DFT results

Q: What does r2SCAN give for a neutral missing Mg atom (7-fold site) in Mg8Pd2Sn3 (space group Cmmm) (26-atom supercell, elemental reference states)?
A: The formation enthalpy is 1.22 eV.

Task: estimate the PBEsol result for Nb2VMo (space group F-43m).
Answer: density of electronic states g(E) within roughly 0.2 eV on either side of the Fermi level 1.166 states/eV per atom and mean magnitude of the group velocity on the Fermi surface 5.018 10⁵ m/s

Q: What does PET-MAD-S 1.6 (machine-learned potential) give for Nb replacing Zr (8-fold site) in Zr5Pt3 (space group P63/mcm) (substituted fraction x = 1/20)?
A: The substitution energy is 0.15 eV.

Q: What does r2SCAN+SOC give for HfZrSn (space group Pnma)?
A: The density of electronic states g(E) within roughly 0.4 eV on either side of the Fermi level is 0.748 states/eV per atom.